Al-site B complexed with N-site O in wurtzite aluminium nitride (charge 0, spin 1/2, about Cs symmetry, nucleus: Al with 4 N at 1.89 to 1.92 Å, 3.11 Å from the atom with the most spin, mean of 2 alike) was studied in r2SCAN on HSE06 geometries (remark: the isotropic part lacks core polarization), where its isotropic ²⁷Al hyperfine coupling a equals 24.0 MHz and its axial ²⁷Al hyperfine coupling b (A∥ = a + 2b) equals 1.58 MHz.
Within DD-PBE0 on HSE06 geometries, Al-site Zr complexed with Al-site Zr in alpha-aluminium oxide (charge -1, spin 1/2, about Ci symmetry, nucleus: Al with 6 O at 1.83 to 2.11 Å, 2.77 Å from the atom with the most spin, mean of 2 alike) (remark: the isotropic part lacks core polarization) is found to have an isotropic ²⁷Al hyperfine coupling a of 5.15 MHz and an axial ²⁷Al hyperfine coupling b (A∥ = a + 2b) of 0.71 MHz.